Formula	Space group	Theory	Result
LiReO3	R3c	r²SCAN	resistivity times mean free path along worst axis 25.9 ×10⁻¹⁶ Ω m²
orthorhombic Ba<sub>3</sub>Ag<sub>4</sub>Au<sub>4</sub>	Immm	r²SCAN	nearest neighbours (Ag–Au) 2.74 Å; nearest neighbours (Ba–Au) 3.43 Å
Tl(H2S)(SH)	P-1	r2SCAN+rVV10	bulk modulus 10 GPa
orthorhombic CoPdRh<sub>2</sub>O<sub>6</sub>	Cmmm	HSE	sizes of the largest moments within atomic spheres (Co) 2.62 μB; sizes of the largest moments within atomic spheres (Rh) 0.43 μB; sizes of the largest moments within atomic spheres (Pd) 0.19 μB